Calculated properties

r2SCAN+rVV10 run on bare Ge(100), with buckled dimers (p(2×2)), reaction Ta(NMe2)5 → Ta(NMe2)4* + NMe2* (dissociative adsorption), 1.28 nm² cell finished: d_Ta-Ge (new bond, final state) = 2.82 Å, d_N-Ge (new bond, final state) = 1.89 Å